DFT-PBE predicts that CCaFKO3 (space group P-6m2, no. 187) has a formation energy of -2.5 eV per atom.
revPBE predicts that a neutral Si vacancy (site 1 of 6) in Ti3TaSi8 (space group Cm) (24-atom cell, from the pure elements) has a formation energy of 0.2 eV.
DFT-r2SCAN gives neutral antisite Ta on the Al sublattice (next to 8 Al and 4 Ta) in AgAl5Ta2 (space group P4/mmm, no. 123) (32-atom cell, from the pure elements) a formation energy of 0.2 eV.
DFT-r2SCAN predicts that neutral antisite Si on the Ru sublattice in FeSi-type ruthenium monosilicide (space group P213, no. 198) (32-atom cell) (remark: doubtful) has a net spin moment of the cell of 0.009 μB.
DFT-PBEsol predicts that the (110) surface of TaVC2 (space group P4/mmm) (10.9 Å film) has a calculated band gap of 0.0 eV.
DFT-PBEsol predicts that the (100) ordered Zr0.5Ti0.5O2 surface (space group Pmn21, no. 31) (7.8 Å film) has an electron affinity of 3.5 eV.
DFT-PBEsol predicts that a neutral Pt vacancy in platinum (Pt) (27-atom cell) has a density of states within about 0.4 eV of the Fermi level of 1.386 states/eV per atom.
DFT-PBEsol gives the (001) CsO2Sb surface (space group C2/c, no. 15) (4.7 Å film) an ionization potential of 4.4 eV.
PBE+D3(BJ) gives the (110) face of gold (Au) (space group Im-3m, no. 229) (6.9 Å film) (remark: doubtful: it includes the strain energy of another functional's geometry) a surface energy of 1.4 J/m². In the lab, Au (fcc, Fm-3m) shows a mean surface energy of 1.4 J/m² (solid surface tension).
rev-vdW-DF2 predicts that a substitutional Si impurity at the Ga site in ordered In0.5Ga0.5Se (space group P4/mmm, no. 123) (25% Si) has a density of states within about 0.4 eV of the Fermi level of 0.358 states/eV per atom.
PET-MAD-S 1.6 (machine-learned potential) gives the (110) CuHf surface (space group Pm-3m, no. 221) (11.3 Å film) a surface energy of 1.9 J/m².
DFT-PBEsol predicts that the (010) surface of ZrTiSi4 (space group Amm2) (5.4 Å film) has a density of states within about 0.2 eV of the Fermi level of 0.795 states/eV per atom.